Computed values

When the surface reaction TiF4* + AlH2* → AlH2F* + TiF3* on the Al-terminated γ-TiAl(110) surface is calculated with harmonic transition-state theory on rev-vdW-DF2 (remark: this method missed its lab check on barriers), the log10 of the forward rate constant in s⁻¹ (200 °C, per site at unit coverages) is 6.1, the log10 of the forward rate constant in s⁻¹ (300 °C, per site at unit coverages) is 7.3 and the log10 of the forward rate constant in s⁻¹ (400 °C, per site at unit coverages) is 8.2. When dissociative electron attachment to gas-phase SiH2I yielding I⁻ and SiH2 is calculated with PBE0-D3(BJ)//ωB97X-D3(BJ) (remark: not checked against measurements), the thermochemical threshold energy at 0 K is -0.43 eV. We ran HSE06 on r2SCAN geometries on the vacancy-type Frank partial dislocation in BAs (space group F-43m) (partial with b = 1/3⟨111⟩ bounding a (111) stacking fault, ξ ∥ ⟨110⟩, lowest-energy core of those found, dipole supercell with cores 14 Å apart) (remark: this method missed its lab check) and found that its highest filled level above the bulk valence band (over both cores, with a bulk gap of 1.84 eV) is 0.08 eV and its lowest empty level above the bulk valence band (over both cores, with a bulk gap of 1.84 eV) is 1.20 eV. When [Sn(HO2)(OH)4(H2O)]⁻ in aqueous solution (octahedral, singlet, ligand bound by 1 O, protonated at O; ligand, in any protonation state: peroxide) is calculated with B3LYP-D4/C-PCM with no outer waters, the highest harmonic wavenumber is 3796 cm-1. When the etch step *ZnF2 + *O + HF(g) + H2O(g) → *ZnF2-F + *O-H + H2O(g) (HF splitting its H-F bond over ZnF2 and O, with H2O as the proton's relay) on fluorinated wurtzite ZnO(0001), with 5.6 bridging F per nm² (cell area 1.08 nm²) is calculated with r2SCAN+rVV10 (remark: not checked against measurements; other bonds change too; the polar slab has an unscreened field; the product isn't quite the equation's), the reaction energy (from the separated reactants to the separated products) is -0.89 eV, the reaction energy (from the separated reactants to the adsorbed products, before desorption) is -2.06 eV and the desorption energy of the gaseous product is 1.17 eV. We ran LAK on r2SCAN geometries on an O atom (bonded to 1 In, 1 Ga and 2 Zn; 2.48 Å from the defect) at interstitial H (charge -1; as a hydroxyl; nearest metals Zn at 2.4 Å, Zn at 2.5 Å, Ga at 2.5 Å, Zn at 2.9 Å and Zn at 3.1 Å) in amorphous InGaZnO4 (cooled at 270 K/ps) (remark: such values missed their lab check; a learned potential made the glass; metals trap two of the electrons, and in HSE06 such forms are almost never as stable as charge +1) and found that its quadrupole coupling C_Q of ¹⁷O is 2.33 MHz. When tetrakis(dimethylamido)hafnium adsorbed on a full inhibitor layer of 3-hexyne (bound by hexyne → C6H9* + ½ H2; 2.8 per nm²) on bare (100) face of TiN (supercell area of 1.78 nm²) is calculated with r2SCAN+rVV10 (remark: not checked against measurements; its electronic state is in doubt), the molecular adsorption energy (negative if bound) is -0.73 eV. When the reaction [C6H6N]* + TaCl5 → Cl* + [C6H6N]TaCl4 at a full inhibitor layer of aniline (bound by aniline → C6H6N* + ½ H2; 5.4 per nm²), less one molecule per cell, on bare Cu(111) slab (1.48 nm² supercell, gas pressure 10 Pa) is calculated with transition-state theory on optB88-vdW//r2SCAN+rVV10 (remark: not checked against measurements; a higher saddle may lie on the way; a lower path may exist; an unconfirmed saddle; with estimated vibrations), the Arrhenius activation energy of the reaction from the adsorbed state (400 °C) is 2.45 eV, the log10 of the rate constant of the reaction from the adsorbed state in s⁻¹ (400 °C) is -5.5 and the log10 of the reaction probability per collision (400 °C) is -18.7. When an O vacancy with added N near the interface of amorphous Al2O3 on amorphous InGaZnO4 (0.6 Å into the amorphous Al2O3 from interface 1) is calculated with HSE06 (remark: one site in one model; a lower structure may be missing; not checked against measurements), the binding energy (positive if bound) relative to a free N atom (Fermi level at the CBM of amorphous InGaZnO4) is 3.72 eV. We ran ωB97M-V//ωB97X-D3(BJ) on the gas-phase dissociative ionization e⁻ + BH2(NHMe) → BH2 + NHMe⁺ (rearranged) + 2 e⁻ (remark: not checked against measurements) and found that its thermochemical threshold energy at 0 K is 11.85 eV. We ran LAK ΔSCF on r2SCAN geometries on a Ti atom (bonded to 6 N at 1.90 to 2.33 Å; bonded to the added N; in the electrode's outer plane) at N on O's site (2.1 Å into the monoclinic HfO2(010) from the electrode's outer plane) in a stack of monoclinic HfO2(010) sandwiched between TiN(001) electrodes (remark: atoms' shifts narrowly missed their lab check; one small model of the interface; the stack has a lower, rebuilt form; includes a wider rearrangement of the stack; atoms move off their sites) and found that its core-level Ti 2p binding-energy shift (relative to the same atom without the defect) is 0.47 eV. We ran ωB97M-V//ωB97X-D3(BJ) on the reactant complex of the gas-phase oxidative addition Rh(EtCp)(CO) + NH3 → RhH(EtCp)(NH2)(CO) (spin multiplicity 1) (remark: not checked against measurements) and found that its enthalpy at 298 K relative to the separated reactants is -123.1 kJ/mol. We ran rev-vdW-DF2 on r2SCAN+rVV10 geometries on one NH3 molecule in amorphous organosilicate dielectric (SiCOH) containing one -CH3 group per silicon atom (simulated as Si22C22O33H66) (one amorphous cell, at the diffusion path's bottleneck, nearest atom 1.5 Å from its center in the gas-free matrix, minimum penetrant–matrix distance H–H 2.00 Å) (remark: not checked against measurements; the glass is a bond-switching model; one of the path's saddles is unconfirmed, so the barrier may be too low) and found that its barrier to permeation (highest point of the easiest path through the glass, relative to the free gas) is 0.38 eV and its barrier to diffusion (highest point of the easiest path through the glass, relative to the lowest site) is 0.73 eV. When an O atom (bonded to C; O-C 1.14 Å; one of 2 alike) of intact adsorbed Co(CO)3(NO) on bare NiSi(010), in the setting Pnma, whose b is the shortest axis (coverage 0.89 per nm²) is calculated with r2SCAN on r2SCAN+rVV10 geometries (remark: the thin slab distorts; the surface is metastable, as it has a lower form; partly dissociated, with a bond stretched by over 18%; a bond of the surface opens), the Bader charge of O (ground state) is -1.14 e, the Bader charge of O (with the core hole, counting its charge) is -0.72 e, the adsorbate's gain of Bader electrons with the core hole (which overstates the charge transfer) is 0.80 and the range of the initial-state O 1s shifts over the like atoms (highest less lowest) is 0.27 eV. We ran RPBE//r2SCAN+rVV10 on the reaction O-H* + O-Hf(NMe2)3* → (O)2Hf(NMe2)2* + HNMe2 (later ligand exchange; following O-H* + Hf(NMe2)4 → O-Hf(NMe2)3* + HNMe2; the grafted Hf is bonded to two O and one OH of the surface) on hydroxylated monoclinic HfO2(001) surface with a bridging OH density of 7.6 nm⁻² (surface supercell of 1.06 nm²) (remark: r2SCAN+rVV10 missed its lab check on barriers) and found that its activation barrier is 0.44 eV, its reverse barrier (from the adsorbed products) is 1.18 eV and its overall barrier (largest rise from any state to a later one, desorption included) is 0.44 eV. When an O atom (bonded to 2 Ga at 1.78 Å) in a-GaZnO (Ga:Zn = 1:1) (defect-free, melt-quenched sample 1) is calculated with LAK on r2SCAN geometries (remark: such values missed their lab check; a learned potential made the glass), the quadrupole coupling C_Q of ¹⁷O is -4.66 MHz.